{"compound": "orthorhombic PdRbCsS2", "space_group": "Imm2", "method": "PET-MAD-S 1.6 (machine-learned potential)", "bulk elastic modulus [GPa]": 35}
{"compound": "tetragonal In2Ti4C", "space_group": "I4_1/amd", "method": "PET-OMat-S (machine-learned potential)", "bulk elastic modulus [GPa]": 115}
{"compound": "HfZr2SnO8", "space_group": "P-42m", "method": "MACE-MPA-0 (machine-learned potential)", "bulk elastic modulus [GPa]": 220}
{"compound": "tetragonal Nb3C2", "space_group": "P4/mbm", "method": "PBEsol", "bulk elastic modulus [GPa]": 278}
{"compound": "triclinic InCdRbIBr5", "space_group": "P1", "method": "PBEsol", "bulk elastic modulus [GPa]": 12}
{"compound": "orthorhombic ordered Hg0.4Zn0.6S", "space_group": "Imm2", "method": "PET-OMat-S (machine-learned potential)", "bulk elastic modulus [GPa]": 59}
{"compound": "rhombohedral AlCuRu4Mo2", "space_group": "R-3m", "method": "SevenNet-l3i5 (machine-learned potential)", "bulk elastic modulus [GPa]": 286}
{"compound": "tetragonal InZn2Hf3", "space_group": "P4/mmm", "method": "MACE-MPA-0 (machine-learned potential)", "bulk elastic modulus [GPa]": 104}
{"compound": "rhombohedral Ti2GeN", "space_group": "R-3m", "method": "PET-OMat-S (machine-learned potential)", "bulk elastic modulus [GPa]": 148}
{"compound": "rhombohedral ZnRh2Sr", "space_group": "R-3m", "method": "PBEsol", "bulk elastic modulus [GPa]": 81}
{"compound": "rhombohedral NiCo3Ir", "space_group": "R3m", "method": "MACE-MPA-0 (machine-learned potential)", "bulk elastic modulus [GPa]": 226}
{"compound": "Ba8Ir4Al3Ga", "space_group": "R3m", "method": "PBEsol", "bulk elastic modulus [GPa]": 18}
{"compound": "tetragonal In4Ag3Ba", "space_group": "P4/mmm", "method": "PET-OMAD-S (machine-learned potential)", "bulk elastic modulus [GPa]": 52}
{"compound": "rhombohedral Ni3Fe4", "space_group": "R3m", "method": "EAM (force field)", "bulk elastic modulus [GPa]": 167}
{"compound": "TiHf2TaSe8", "space_group": "P2/m", "method": "r²SCAN+D3(BJ)", "bulk elastic modulus [GPa]": 37}
{"compound": "orthorhombic In2Zr3HfMg2", "space_group": "Fmmm", "method": "PBEsol", "bulk elastic modulus [GPa]": 90}
{"compound": "monoclinic Sn2Ge6SeS3Te4", "space_group": "Pm", "method": "PET-OMat-S (machine-learned potential)", "bulk elastic modulus [GPa]": 32}
{"compound": "FePd3Cu", "space_group": "C2/m", "method": "EAM (force field)", "bulk elastic modulus [GPa]": 170}
{"compound": "triclinic ZrHf5B3N2", "space_group": "P1", "method": "PET-OMat-S (machine-learned potential)", "bulk elastic modulus [GPa]": 175}
{"compound": "monoclinic BiSc2S", "space_group": "C2/m", "method": "PET-MAD-S 1.6 (machine-learned potential)", "bulk elastic modulus [GPa]": 78}
{"compound": "tetragonal GaPt2Fe", "space_group": "I4/mmm", "method": "r2SCAN", "bulk elastic modulus [GPa]": 209}
{"compound": "hexagonal NiY8", "space_group": "P-62m", "method": "PET-OMat-S (machine-learned potential)", "bulk elastic modulus [GPa]": 40}
{"compound": "hexagonal PtHf6Se2", "space_group": "P-62m", "method": "PBEsol", "bulk elastic modulus [GPa]": 143}
{"compound": "monoclinic HgKS", "space_group": "C2/m", "method": "PBEsol", "bulk elastic modulus [GPa]": 30}
{"compound": "monoclinic Zn2HgMgSe2S2", "space_group": "Cm", "method": "SevenNet-l3i5 (machine-learned potential)", "bulk elastic modulus [GPa]": 53}
{"compound": "orthorhombic Nb5Ti", "space_group": "Cmmm", "method": "PBEsol", "bulk elastic modulus [GPa]": 168}
{"compound": "InGaAsSb", "space_group": "P3m1", "method": "SevenNet-l3i5 (machine-learned potential)", "bulk elastic modulus [GPa]": 42}
{"compound": "trigonal CoMn2O6", "space_group": "P-31m", "method": "rVV10", "remark": "doubtful", "bulk elastic modulus [GPa]": 83}
{"compound": "monoclinic Ni5Ta", "space_group": "P2/m", "method": "SevenNet-0 (machine-learned potential)", "bulk elastic modulus [GPa]": 225}
{"compound": "monoclinic In4Zn2SeS7", "space_group": "Pm", "method": "MACE-MPA-0+D3(BJ) (machine-learned potential)", "bulk elastic modulus [GPa]": 50}
{"compound": "orthorhombic Co3Nb", "space_group": "Pmmn", "method": "MACE-MPA-0 (machine-learned potential)", "bulk elastic modulus [GPa]": 219}
{"compound": "orthorhombic Ni4K2TeSe3", "space_group": "Amm2", "method": "SevenNet-0 (machine-learned potential)", "remark": "doubtful: it relaxed to a cell whose proportions differ from the given one's by over 8%", "bulk elastic modulus [GPa]": 26}